Simulation summary

* Al2 As4 In3 Sb1 (space group Cm, monoclinic): PBEsol shortest nearest-neighbor distance 2.459 Å
* AgAl4 (space group C2/m): PBEsol shortest nearest-neighbor distance 2.801 Å
* Al3 Ga1 N6 Sc2 (space group C2/m, monoclinic): PBE shortest nearest-neighbor distance 2.046 Å
* PbSeO₃ (lead(II) selenite) (space group P2₁/m, monoclinic): PBE shortest nearest-neighbor distance 1.706 Å
* zincospiroffite (Zn₂Te₃O₈): PBEsol shortest nearest-neighbor distance 1.901 Å
* PdSeS (space group P21/c): PBEsol shortest nearest-neighbor distance 2.110 Å
* Lu4S5O (space group C2): r2SCAN shortest nearest-neighbor distance 2.229 Å
* Mg1 O3 Sn2 (space group P2₁/m, monoclinic): PBE shortest nearest-neighbor distance 2.014 Å
* Cd2 Ni3 Sn2 (space group C2/m, monoclinic): PBE shortest nearest-neighbor distance 2.541 Å
* NiWO₄ (nickel tungsten oxide) (space group P2/c, monoclinic): PBE shortest nearest-neighbor distance 1.819 Å
* HfNbAl6 (space group C2/m): PBE shortest nearest-neighbor distance 2.724 Å
* C6 Ti2 V1 Zr3 (space group C2/m, monoclinic): PBE shortest nearest-neighbor distance 2.172 Å
* Al1 As4 Ga4 Sb1 (space group Cm, monoclinic): PBEsol shortest nearest-neighbor distance 2.448 Å
* Hf1 Ti2 (space group C2/m, monoclinic): LDA shortest nearest-neighbor distance 2.718 Å
* O5 Ta1 V1 (space group P2₁/m, monoclinic): r2SCAN shortest nearest-neighbor distance 1.582 Å
* Hf1 O4 W1 (space group P2₁, monoclinic): PBE shortest nearest-neighbor distance 2.027 Å
* O3 Sn2 Zn1 (space group C2/m, monoclinic): r2SCAN shortest nearest-neighbor distance 2.061 Å
* thortveitite-type zinc pyrovanadate: r2SCAN shortest nearest-neighbor distance 1.700 Å
* Fe1 Ni1 S4 (space group P2/m, monoclinic): LDA shortest nearest-neighbor distance 2.112 Å
* Al1 N6 Sc5 (space group C2/m, monoclinic): PBEsol shortest nearest-neighbor distance 2.148 Å
* SiO2 (space group Cc): PBE shortest nearest-neighbor distance 1.616 Å
* Cu5 Ni2 (space group C2/m, monoclinic): r2SCAN shortest nearest-neighbor distance 2.478 Å
* In2 S1 Te2 (space group Cm, monoclinic): PBE shortest nearest-neighbor distance 2.544 Å
* Sc3InN4 (space group C2/m): PBEsol shortest nearest-neighbor distance 2.199 Å